* hydroxylated ($\bar{1}$11) face of monoclinic-phase ZrO$_{2}$ bearing 4.5 bridging OH groups per square nanometer, surface Zr atom (bonded to 6 O, and to Se of the adsorbate; 1.7 Å below the adsorbate-free surface's top heavy atom) beside reacted H2Se (split into HSe (on Zr) and H (on O)), coverage 0.75 × 10¹⁴ cm⁻²: PBEsol ΔSCF on r2SCAN+rVV10 geometries (remark: its lab check passed, but had no case like this; other products may be lower; less sure for a transition metal in a compound) Zr 3d5/2 chemical shift referenced to the substrate's own Zr 3d5/2 line -0.11 eV
* adsorbate-free Ir(111), Zr atom (bonded to 4 N, and to 2 Ir of the surface) of intact adsorbed Zr(NEtMe)4, coverage 0.63 × 10¹⁴ cm⁻²: RPBE ΔSCF on r2SCAN+rVV10 geometries (remark: not checked against measurements; less sure for a transition metal in a compound) core-level Zr 3d5/2 binding-energy shift (relative to Zr bonded to 4 N in gaseous Zr(NEtMe)4, after adding the adsorbate-free surface's work function) 0.44 eV
* (0001) surface of AlN with three fluorine atoms for every four outermost aluminum atoms, Zr atom (bonded to 4 Cl, and to 2 F of the surface) of intact adsorbed ZrCl4, coverage 1.00 × 10¹⁴ cm⁻²: PBEsol ΔSCF on r2SCAN+rVV10 geometries (remark: not checked against measurements; the slab has an unscreened polarization field; a bond of the surface opens; less sure for a transition metal in a compound) Zr 3d5/2 core-level shift with respect to Zr bound to 4 Cl atoms in gaseous ZrCl$_{4}$ -0.20 eV
* bare m-HfO$_{2}$($\bar{1}$11) surface, Zr atom (bonded to 3 N and 5 C, and to 2 O of the surface) of intact adsorbed ZrCp(NMe2)3, coverage 0.76 × 10¹⁴ cm⁻²: HSE06 ΔSCF on r2SCAN+rVV10 geometries (remark: not checked against measurements; less sure for a transition metal in a compound) shift in Zr 3d5/2 binding energy from Zr bonded to 3 N and 5 C in gas-phase ZrCp(NMe2)3 0.77 eV
* H:Si$_{0.5}$Ge$_{0.5}$(100)-(2×1) with both atoms of every dimer singly H-terminated, Zr atom (in Cl3Zr; bonded to 3 Cl, and to Si of the surface) of the adsorbed product of the step Si-H* + ZrCl4 → Si-ZrCl3* + HCl, coverage 0.82 × 10¹⁴ cm⁻²: r2SCAN ΔSCF on r2SCAN+rVV10 geometries (remark: not checked against measurements; one random arrangement of the alloy; the product may have lower forms; less sure, as electrons probably drifted into a level that the hole pulls down; less sure for a transition metal in a compound) Zr 3d5/2 core-level shift with respect to Zr bound to 4 Cl atoms in gaseous ZrCl$_{4}$ -3.16 eV, final-state term of ΔBE(Zr 3d5/2) vs. gas-phase ZrCl$_{4}$ (reference Zr bonded to 4 Cl) -2.49 eV
* silanol-terminated SiO$_{2}$ (α-cristobalite, (101) face) with 4.9 single ≡Si–OH sites per nm², Zr atom (in Cl2Zr; bonded to 2 Cl, and to 2 O of the surface) of the adsorbed product of the step O-H* + O-ZrCl3* → (O)2ZrCl2* + HCl (earlier: ZrCl4 binds at O-H and loses Cl as HCl), coverage 0.61 × 10¹⁴ cm⁻²: PBEsol ΔSCF on r2SCAN+rVV10 geometries (remark: not checked against measurements; the product may have lower forms; less sure for a transition metal in a compound) Zr 3d5/2 core-level shift with respect to Zr bound to 4 Cl atoms in gaseous ZrCl$_{4}$ -0.84 eV